Simulation summary

- an isolated pair of neutral Ar and Tl atoms, lowest electronic state found, head-on collision, by centre-of-mass energy: scalar-relativistic PBE0 (remark: not checked against measurements; lacks spin-orbit coupling, which matters here) apsis of the collision at 1 eV 2.445 angstrom, apsis of the collision at 3 eV 2.130 angstrom, apsis of the collision at 10 eV 1.777 angstrom, apsis of the collision at 30 eV 1.464 angstrom, apsis of the collision at 100 eV 1.137 angstrom
- reaction CH$_3$C(O)CC(CH$_2$)O* + O* → CH$_3$C(O)CC(CH)O* + OH* on the Ir(211) surface: harmonic transition-state theory on RPBE//rev-vdW-DF2 base-10 logarithm of the per-site forward rate constant in s⁻¹ at 200 °C and unit coverages -3.8, base-10 logarithm of the per-site forward rate constant in s⁻¹ at 300 °C and unit coverages -0.9, base-10 logarithm of the per-site forward rate constant in s⁻¹ at 400 °C and unit coverages 1.1, log10 of the backward rate constant in site⁻¹ s⁻¹ at 300 °C and unit coverages 0.5
- amorphous InGaZnO_x (In/Ga/Zn molar ratio 5/1/6), In atom (bonded to 4 O; to 5 O without the defect; 3.24 Å from the defect) at an O vacancy (charge +2; the missing O was bonded to 3 In; nearest metals In at 2.3 Å, In at 2.5 Å, In at 3.0 Å, In at 3.2 Å and In at 3.3 Å): LAK on r2SCAN geometries (remark: such values missed their lab check, which had only other elements; a learned potential made the glass; includes a lasting rearrangement of the glass) C_Q(¹¹⁵In) -173 MHz
- 5-layer stack of BN in Ab Ba Ac Ca Ac stacking, sites lettered from the bottom, anions in capitals: optB86b-vdW (remark: not checked against measurements) interlayer distance between the facing atomic planes of layers 1 and 2 from the bottom 3.271 angstrom, interlayer distance between the facing atomic planes of layers 2 and 3 from the bottom 3.248 angstrom, interlayer distance between the facing atomic planes of layers 3 and 4 from the bottom 3.263 angstrom, interlayer distance between the facing atomic planes of layers 4 and 5 from the bottom 3.270 angstrom
- Si dangling bond (backed by two O and one Ge) with added Cl near the interface of SiO2 on Ge(001), 1.1 Å into the amorphous SiO2 from interface 2: HSE06 (remark: one site in one model) M$_{tot}$ (spin) for charge state 0 0.00 μ_B, closest-neighbor bond length of the Cl atom, to Si, charge state 0 2.031 angstrom, IAO charge of the Cl atom, charge state 0 -0.27 e
- the asymmetric 40.5° grain boundary (5 -14 3)/(-5 -13 6) (Σ23) in fcc Al: LAK + Landauer transport (remark: the same calculation in r2SCAN missed its lab check) specific resistance 0.418 fΩ m², R̄ (incident from (5 $\bar{1}$4 3) grain) 37.5 %, R̄ (incident from ($\bar{5}$ $\bar{1}$3 6) grain) 36.4 %, areal Landauer conductance 0.8839 ×10¹⁵ S/m²
- In-site Hf complexed with added H near the boundary between amorphous Al$_2$O$_3$ and the (001) face of bixbyite In$_2$O$_3$, 3.7 Å into the bixbyite In2O3 from interface 1: HSE06 (remark: one site in one model; not checked against measurements) binding energy relative to an isolated H atom (positive when bound) with the Fermi level at the valence band maximum of bixbyite In$_2$O$_3$ 4.56 eV, BE w.r.t. free H atom (positive = bound, midgap E$_F$ in bixbyite In$_2$O$_3$) 3.26 eV, H removal energy referenced to the free atom at E$_F$ = E$_v$ + E$_g$ of bixbyite In$_2$O$_3$ (positive if bound) 1.96 eV
- AlH2(hfac) adsorbed on Rh(111), hfac: hexafluoroacetylacetonate: detailed balance with unit sticking on RPBE//rev-vdW-DF2 (remark: the same calculation in rev-vdW-DF2 missed its lab check on binding energies; some starts fell apart, so it may be short-lived) log10 of the desorption rate constant in s⁻¹ at 200 °C 11.3, log10 of the desorption rate constant in s⁻¹ at 300 °C 12.8, log10 of the desorption rate constant in s⁻¹ at 400 °C 13.7
- amorphous Ta2O5 with 4.7 OH per nm², full inhibitor layer of (dimethylamino)trimethylsilane (bound by SiMe3(NMe2) + H* → SiC3H9* + C2H7N), 1.27 nm² cell, 3.9 molecules per nm²: r2SCAN+rVV10 (remark: this method missed its lab check on layers' densities and losses; one patch of a glass that a learned potential made; the slab has a lower form) average reaction energy per molecule -1.03 eV, reaction energy for returning the most weakly bound molecule to the layer -0.77 eV
- the bcc Mo(110) / Os2Al3-type Os2Al3(110) junction, listed from the bottom up, matched at 13:3 surface cells, strained by up to 1.9%, each crystal's close-packed rows turned from the last one's by 2°: RPBE (remark: the same calculation in r2SCAN missed its lab check; an idealized interface) W$_{ad}$ (Os$_2$Al$_3$ on Mo) 3.79 J/m2
- dissociative electron capture by gaseous InOI to give InI + O⁻: PBE0-D3(BJ)//ωB97X-D3(BJ) (remark: not checked against measurements) thermochemical threshold at 0 K 0.84 eV
- α-Al$_2$O$_3$, nearest-neighbor V$_\text{Al}$–C$_\text{Al}$ pair, charge +1, spin 3/2, about C1 symmetry, nucleus: Al with 6 O at 1.89 to 1.95 Å, part of the defect, 3.71 Å from the atom with the most spin: DD-PBE0 on HSE06 geometries (remark: a state with opposed spins is lower; the ground state is unsure) ²⁷Al quadrupolar coupling constant 3.74 MHz, Voronoi spin population of the atom 0.000 electrons
- clean (100)-oriented TiN surface, reaction MoF6 → MoF6* (between the inhibitors) at a full inhibitor layer of aniline (bound by aniline → C6H6N* + ½ H2; 4.5 per nm²), less one molecule per cell,, 1.78 nm² cell: rev-vdW-DF2//r2SCAN+rVV10 (remark: not checked against measurements; the adsorbed precursor is ionized, so this holds only at about one per cell; the top may be a constrained point on the way into the layer) energy barrier with respect to the adsorbed state 0.06 eV
- hexagonal Ru (space group P6$_3$/mmc, #194), (3$\bar{1}$$\bar{2}$0) slab, unreconstructed, terrace ending in a close pair of planes, vicinal to (10-10), second lowest-energy edge termination in PBEsol, whose least coordinated atom is Ru with 5 neighbours: LDA on rescaled PBEsol geometries (remark: not checked against measurements) vacuum work function 4.66 eV; vs observed: Ru (hcp, P63/mmc): work function 4.52 eV (photoelectric)
- an extra H atom in amorphous Ni50Zr50, in one cell, at the most stable site, with nearby atoms Zr 2.05, Zr 2.08, Zr 2.10, Zr 2.19 Å away, without zero-point energy: RPBE on rescaled r2SCAN geometries (remark: the same calculation in r2SCAN missed its lab check on diffusion barriers; a learned potential made the glass) dissolution energy per atom from gaseous H$_2$ at the most stable site -0.68 eV
- Mg and Si co-doped wurtzite AlN (16.7% and 16.7% of cation sites, respectively), stress-free, one quasi-random Al32Mg8Si8N48 cell: PBEsol longitudinal wave velocity along the c axis at constant electric displacement 10.40 km s⁻¹